Computed values

DD-PBE0 on HSE06 geometries predicts that Al on Zr's site next to a vacancy of O in monoclinic ZrO2 (space group P21/c) (charge +2, spin 1/2, on the O site with 3 Zr at a mean 2.09 Å, about C1 symmetry, nucleus: Zr with 7 O at 2.04 to 2.30 Å, 4.35 Å from the atom with the most spin) (remark: the isotropic part is numerically unsure by about 3 MHz; the isotropic part lacks core polarization) has an a_iso(⁹¹Zr) of -5.79 MHz.